Calculations on the (110) surface plane of orthorhombic NaO (sodium peroxide) (Cmce, no. 64) (t_film = 8.6 Å) with DFT (r2SCAN) yield a valence band maximum below the vacuum level of 3.44 eV.
With DFT (LDA), we obtain for the (001) surface of BaHfSe3 (Cmcm) (13.0 Å film) a valence band maximum below the vacuum level of 4.76 eV.
With hybrid DFT (HSE06), we obtain for the (001) surface plane of orthorhombic FeTi2O5 (iron dititanate) (Cmcm, no. 63) (t_film = 15.0 Å) a valence band maximum below the vacuum level of 4.97 eV.
Calculations on the (11-20) surface plane of hexagonal CuZnAs (P63mc, no. 186) (t_film = 8.2 Å) with hybrid DFT (HSE06) yield a valence band maximum below the vacuum level of 4.91 eV.